Crystal; Space group; Case; Functional; Remark; Result
Ga dangling bond back-bonded to three N atoms near the interface of SiO2 on the polar faces of GaN; -; 0.7 Å into the GaN from interface 1, the Ga face, (0001), of GaN against SiO2, total charge 0, reaction: among the atoms of Ga• + H2S, a step that breaks Ga-O, Ga-O and S-H and forms Ga-H and Ga-S; r2SCAN+rVV10; "one path at one site in one model; not checked against measurements"; "energy of the initial state with respect to the neutral dangling bond plus free H2S 0.23 eV; EFS − E(DB⁰) − E(H2S, gas) -0.90 eV"
C; Fd-3m; Ti on C's site, net spin 1 μB at charge +1 and 0 μB at charge 0; DFT (r2SCAN); "one charge would lose its carrier to a band; from an extrapolated curve; such barriers missed their lab check, and real ones can be far lower"; hole capture barrier from Marcus theory (initial charge state 0) 0.28 eV
In_i point defect near the interface of a-HfO2 on a-InGaZn4O7; -; 4.4 Å into the amorphous InGaZn4O7 from interface 1, bonded to 5 O at charge +3; DFT (r2SCAN); "one site in one model; shallow levels aren't counted; includes a wider rearrangement of the stack; the defect moves or rebonds away from this site"; stable defect charge from VBM to CBM of amorphous InGaZn4O7 3 e
InP; -; Cr-for-In substitution (Cr(In)), total magnetic moment 3 μB for q = 0 and 4 μB for q = -1; hybrid DFT (HSE06); such values missed their lab check; "E(q = 0, Req of q = -1) − E(q = 0, Req of q = 0) 0.20 eV; Huang–Rhys factor in charge state 0, starting from the geometry of charge state -1 12; 1D effective phonon energy ħΩ, charge 0, 0/-1 CCD 14 meV; E(q = -1, Req of q = 0) − E(q = -1, Req of q = -1) 0.19 eV; Huang–Rhys factor in charge state -1, starting from the geometry of charge state 0 12; 1D effective phonon energy ħΩ, charge -1, 0/-1 CCD 15 meV"
elementary step Mo(N(CH3)2)4(ads) → Mo(N(CH3)2)3(ads) + N(CH3)2(ads) on an Mo(321) surface precovered by 10.8 O per nm²; -; A = 1.67 nm²; r2SCAN+rVV10//rev-vdW-DF2; "the same calculation in rev-vdW-DF2 missed its lab check on clean surfaces' barriers; the layer rearranges into a higher form than its reference, and a lower one may exist; the barrier may be far too high, as the path may not begin at the reactant's lowest pose"; ETS − EIS, with the adsorbed reactant as initial state 0.61 eV
indium gallium oxide (amorphous, 1 In per 5 Ga); -; "O atom (bonded to 1 In and 2 Ga; 3.62 Å from the defect) at an O vacancy holding two H (charge 0; as two H on metals; the missing O was bonded to 3 Ga; nearest metals Ga at 2.0 Å, Ga at 2.1 Å, Ga at 2.5 Å, Ga at 3.4 Å and In at 3.5 Å)"; DFT (r2SCAN); "such values missed their lab check; a learned potential made the glass"; "¹⁷O C_Q 5.59 MHz; EFG tensor asymmetry 0.06"
amorphous In2O3; -; "O atom (neighbours In at 2.15 Å (which has 5 O), In at 2.16 Å (6 O), In at 2.18 Å (6 O), In at 2.42 Å (5 O); 2.75 Å from the defect) at an O vacancy (charge 0; the missing O was bonded to 4 In; nearest metals In at 1.8 Å, In at 1.9 Å, In at 2.2 Å, In at 2.9 Å and In at 3.5 Å)"; LAK on r2SCAN geometries; "such values missed their lab check; a learned potential made the glass; it may ionize in a larger cell"; "¹⁷O C_Q -2.31 MHz; EFG tensor asymmetry 0.60"
Ni2Al3; P-3m1; P migration by the interstitial mechanism, at rest P takes a site of Al and pushes that atom out, in the fastest direction, within the (001) plane, under 1 bar of P2, as if the solution stayed dilute and no compound formed; r2SCAN+rVV10 + harmonic transition-state theory on rescaled r2SCAN geometries and vibrations; "not checked against measurements; one saddle of the network is mostly a move of host atoms, with an assumed prefactor; beyond the dilute limit, so only a formal value"; log10 permeability in atoms/(m·s) at 100 °C 8.1